Computed values

Q: What does HSE06 ΔSCF on r²SCAN+rVV10 geometries give for a C atom (in C4H15HfN2O3Si; bonded to 3 H and N; C-N 1.47 Å; one of 3 alike) of the adsorbed product of the step Hf-O-H* + SiH(NMe2)3 → Hf-O-SiH(NMe2)2* + HNMe2 (earlier: HfCl4 binds at O-H and loses Cl as HCl, then H2O replaces the grafted group's Cl with OH, releasing HCl (three times)) on silanol-terminated SiO₂ (α-cristobalite, (101) face) with 4.9 single ≡Si–OH sites per nm² (coverage 0.61 × 10¹⁴ cm⁻²) (remark: not checked against measurements; the product may have lower forms)?
A: The core-level C 1s binding-energy shift (relative to C bonded to 3 H and N in gaseous SiH(NMe2)3) is 0.67 eV.

Q: What does r²SCAN ΔSCF on r²SCAN+rVV10 geometries give for a C atom (in C6H6N; bonded to H and 2 C, and to Mo of the surface; C-C 1.43 to 1.45 Å, C-surface Mo 2.39 Å) of the adsorbed product of the step aniline → NHPh* + H* (aniline dissociates at a bond to H) on bare Mo(110) (coverage 0.89 per nm²) (remark: not checked against measurements; the product may have lower forms)?
A: The core-level C 1s binding-energy shift (relative to C bonded to H and 2 C in gaseous aniline, 1.39 and 1.40 Å from its heavy neighbours, after adding the adsorbate-free surface's work function) is -0.71 eV, the initial-state part of the C 1s shift (relative to C bonded to H and 2 C in gaseous aniline, 1.39 and 1.40 Å from its heavy neighbours, after adding the adsorbate-free surface's work function) is 2.13 eV and the final-state (screening) part of the C 1s shift (relative to C bonded to H and 2 C in gaseous aniline, 1.39 and 1.40 Å from its heavy neighbours, after adding the adsorbate-free surface's work function) is -2.84 eV.